Calculated properties

Ag2LiF6 [No. 150] was studied in r2SCAN, where its D(E) averaged from about 0.2 eV below to about 0.2 eV above EF equals 0.436 states/eV per atom.
WZrC [No. 156] was studied in revPBE, where its D(E) averaged from about 0.2 eV below to about 0.2 eV above EF equals 0.513 states/eV per atom and its average Fermi velocity equals 2.127 10⁵ m/s.
Ti2HfMoC4 [C2/m] (+1.2% uniaxial strain along [010]) was studied in r2SCAN, where its D(E) averaged from about 0.2 eV below to about 0.2 eV above EF equals 0.315 states/eV per atom, its strain energy per atom equals 2.178 meV per atom and its longitudinal stress in uniaxial tension (+) or compression (−) equals 5.620 GPa.
δ′-LiAl3 [Pm-3m] (+1.5% uniaxial strain along [111]) was studied in PBE, where its D(E) averaged from about 0.2 eV below to about 0.2 eV above EF equals 0.317 states/eV per atom and its average Fermi velocity equals 11.86 10⁵ m/s.
Within r2SCAN, MoNbTiSi6 [No. 3] is found to have a D(E) averaged from about 0.2 eV below to about 0.2 eV above EF of 0.308 states/eV per atom.
Within r²SCAN+rVV10, TiAgTl2F6 [No. 225] is found to have a D(E) averaged from about 0.2 eV below to about 0.2 eV above EF of 0.691 states/eV per atom.
Within PBE, Ti3Sn [Cmcm] (+2% biaxial strain in the (010) plane, other dimensions held) is found to have a D(E) averaged from about 0.2 eV below to about 0.2 eV above EF of 1.097 states/eV per atom, a strain energy per atom of 10.21 meV per atom and an average in-plane stress (tensile positive) of 4.673 GPa.
Within PBEsol, NbP [No. 194] (hexagonal wurtzite as starting point) is found to have a D(E) averaged from about 0.2 eV below to about 0.2 eV above EF of 0.496 states/eV per atom, an average Fermi velocity of 4.326 10⁵ m/s, a G_Hill of 39.04 GPa, a modulus of elasticity (Hill average) of 107.6 GPa, an energy per atom referenced to the I41md structure of 518.3 meV per atom and a Poisson's ratio from the Hill-averaged bulk and shear moduli of 0.378.